1. Pt$_{2}$CuAl$_{2}$ [P4/mbm], Ir$_{Pt}$, 1 in 12: DFT (LDA) electronic DOS in a window of about ±0.4 eV centered on the Fermi energy 0.244 states/eV per atom
2. Y$_{5}$AgZn$_{2}$ [Fmmm], La$_{Y}$ (15-fold site), 1 in 20: hybrid DFT (HSE06) electronic DOS in a window of about ±0.4 eV centered on the Fermi energy 0.845 states/eV per atom
3. Pd$_{5}$Se$_{4}$ [P2$_{1}$/c]: DFT (PBEsol) electronic DOS in a window of about ±0.4 eV centered on the Fermi energy 0.433 states/eV per atom
4. Zr$_{5}$AlSn$_{3}$ [P6$_{3}$/mcm], Pb$_{Al}$, 1 in 4: DFT (r2SCAN) electronic DOS in a window of about ±0.4 eV centered on the Fermi energy 0.602 states/eV per atom
5. CaYIn$_{6}$ [P4/mmm]: hybrid DFT (HSE06) electronic DOS in a window of about ±0.4 eV centered on the Fermi energy 0.403 states/eV per atom
6. YCo$_{2}$Zn$_{10}$ [C2/m], neutral V$_{Zn}$ (14-fold site), 26-atom cell: hybrid DFT (HSE06) electronic DOS in a window of about ±0.4 eV centered on the Fermi energy 0.310 states/eV per atom, spin polarisation in the vicinity of the Fermi level -1.96 %, total spin magnetic moment of the cell 7.069 μ_B, maximum local spin moment 1.901 μ_B
7. Ba$_{2}$AgCu [P$\bar{1}$]: DFT (r2SCAN) electronic DOS in a window of about ±0.4 eV centered on the Fermi energy 0.713 states/eV per atom
8. SrAu2Ag2 [I4/mmm], In substituting for Ag, 1 in 10: HISS electronic DOS in a window of about ±0.4 eV centered on the Fermi energy 0.318 states/eV per atom
9. AuCu5Sn5Bi [P1], neutral Cu vacancy (site 3 of 5), 24-atom cell: hybrid DFT (HSE06) electronic DOS in a window of about ±0.4 eV centered on the Fermi energy 0.338 states/eV per atom
10. TaWRu$_{6}$ [P4/mmm], neutral W$_{Ru}$ (next to 8 Ru, 2 Ta and 2 W), 32-atom cell: hybrid DFT (HSE06) electronic DOS in a window of about ±0.4 eV centered on the Fermi energy 0.795 states/eV per atom
11. Sr$_{2}$Au$_{3}$Ga [Pmm2]: BEEF-vdW electronic DOS in a window of about ±0.4 eV centered on the Fermi energy 0.521 states/eV per atom
12. Sc$_{3}$ZnAl$_{3}$Ge$_{2}$ [P31m]: rev-vdW-DF2 electronic DOS in a window of about ±0.4 eV centered on the Fermi energy 0.476 states/eV per atom
13. Ti$_{2}$NbMo$_{5}$ [I4/mmm], neutral V$_{Mo}$ (next to 2 Mo, 2 Nb and 4 Ti), 32-atom cell: DFT (r2SCAN) electronic DOS in a window of about ±0.4 eV centered on the Fermi energy 1.001 states/eV per atom
14. ReMo3Se8 [Imm2], arsenic on the selenium site (As_Se) (site 4 of 4), 1 out of 16: GFN1-xTB (tight binding) (remark: doubtful: it relaxed to a cell whose proportions differ from the given one's by over 8%) electronic DOS in a window of about ±0.4 eV centered on the Fermi energy 0.233 states/eV per atom
15. B2 IrAl [Pm-3m], Ga substituting for Ir, 1 in 16: AM05 electronic DOS in a window of about ±0.4 eV centered on the Fermi energy 0.326 states/eV per atom
16. PdNiZn5 [P4/mmm], Au substituting for Zn (14-fold site), 1 in 20: optPBE-vdW electronic DOS in a window of about ±0.4 eV centered on the Fermi energy 0.361 states/eV per atom